Simulation summary

With DFT-PBEsol, we obtain for a MnNi2(001) slab (I4_1/amd) (10.8-Å-thick slab) a workfunction of 4.69 eV.
Calculations on neutral hydrogen in an interstitial position (H_i) in Sc2HfS4 (Cmmm) (28-atom supercell) with DFT-HSE06 yield a DOS within ~0.4 eV of EF of 0.310 states/eV per atom.
Calculations on the (110) surface of RhCo2Ni (P4mm) (7.2 Å film) with rMS-RPBEl yield a total magnetic moment per atom of 1.42 μB per atom.
Calculations on ordered Ga0.8Al0.2As (I-4m2) with DFT-r2SCAN yield a lattice parameter a of 4.011 Å and a length of lattice vector c of 28.32 Å.
Calculations on a gallium atom occupying an aluminum lattice site (GaAl) (site 1 of 5) in Sr2AuAl7 (P4mm) (site fraction 1/28) with HISS yield a DOS within ~0.4 eV of EF of 0.235 states/eV per atom.
Calculations on BaZrP2 (C2/m) with vdW-DF3-opt1 yield a DOS within ~0.4 eV of EF of 0.231 states/eV per atom.
Calculations on a neutral missing barium atom (VBa) (site 2 of 2) in Ba8AgAs5 (I-4) (28-atom supercell) with r²SCAN50 yield a computed largest spacing between adjacent energy levels near the Fermi level of 3.060 eV and a computed highest occupied to lowest unoccupied eigenvalue gap of 3.060 eV.
Calculations on a (100) film of CaMg2Cu4 (about 8 Å thick (on the ordered crystal's own axes), with Au for the outermost Cu) with DFT-r2SCAN (remark: doubtful) yield a DOS within ~0.2 eV of EF of 0.316 states/eV per atom.
Calculations on a zinc atom occupying a niobium lattice site (ZnNb) in fergusonite lanthanum orthoniobate (site fraction 1/4) with DFT-r2SCAN yield a total spin magnetic moment of the cell of 3 μB and a largest atomic spin magnetic moment of 0.838 μB.
Calculations on a (10-10) surface slab of Mg3Y3Ir2Au (about 13 Å thick, orientation given in the ordered crystal's axes, with scandium in place of the outermost yttrium) with DFT-PBEsol yield a mean distance to the closest neighbouring atom of 2.715 Å, a distance between the outermost atomic planes of 10.97 Å and a distance from a substituted site to the nearest host atom in the film of 2.551 Å.
Calculations on the neutral scandium self-interstitial (Sc_i) in ScHf2Ga9 (P4/mmm) (vs. pure elements, 48 atoms/cell) with DFT-HSE06 (remark: doubtful: it includes the strain energy of another functional's geometry) yield a formation enthalpy of 1.47 eV.
With DFT (LDA), we obtain for the (110) surface of NiCuAl2 (Fm-3m) (8.2 Å film) (remark: doubtful) a DOS within ~0.2 eV of EF of 0.364 states/eV per atom.
With DFT-PBEsol, we obtain for ordered In0.5Al0.5B2N3 (P3m1) a G_Hill of 150.5 GPa, a Young's modulus E in the Hill approximation of 378.0 GPa, a C11 of 440.6 GPa, a C12 of 134.2 GPa and a C13 of 132.4 GPa.
With DFT-HSE06, we obtain for a TaNb2Mo3(101) slab (P4/mmm) (9.1-Å-thick slab) a workfunction of 3.66 eV.
Calculations on Pt3S2Se2Te2 (C2/m) with HSE06+D3(BJ) yield a DOS within ~0.4 eV of EF of 0.159 states/eV per atom.
With SCAN, we obtain for Hf4Ta2NbC7 (C2/m) (remark: doubtful: it includes the strain energy of another functional's geometry) an enthalpy of mixing ΔH_mix from the C2/m end members Hf4Nb3C7 and Hf4Ta3C7 of -0.904 meV/atom.
With PET-OMAD-S (machine-learned potential), we obtain for a neutral missing copper atom (VCu) (site 3 of 3) in YZr2Cu9 (R-3m) (vs. pure elements, 36 atoms/cell) a formation enthalpy of 1.40 eV.
Calculations on a Fe5Al2(0001) slab (R-3m) (11.6-Å-thick slab) with MEAM (force field) yield a specific surface energy of 1.83 J m⁻².
Calculations on a Ba2HgAsSb(100) slab (P2_1/m) (15.3-Å-thick slab) with HSE12s yield an ionisation energy of 3.25 eV.
Calculations on a neutral Ca vacancy (next to 6 Sn) in CaGaSn (P63/mmc) (36-atom cell, from the pure elements) with DFT-PBEsol yield a formation enthalpy of 2.27 eV.
Calculations on the (010) surface of TaIr2 (Cmmm) (18.0 Å film) with DFT-PBEsol yield a DOS within ~0.2 eV of EF of 0.565 states/eV per atom.
With N12-SX, we obtain for ordered CaPb2Se1.5S1.5 (Pmmm) a computed bandgap energy of 1.74 eV.
Calculations on Sr2MgNiIn6 (P-3m1) with DFT-r2SCAN yield a DOS within ~0.2 eV of EF of 0.497 states/eV per atom.
Calculations on a Hf3Zn2(101) slab (P4/mmm) (9.5-Å-thick slab) with DFT-HSE06 (remark: doubtful: it includes the strain energy of another functional's geometry) yield a specific surface energy of 1.96 J m⁻².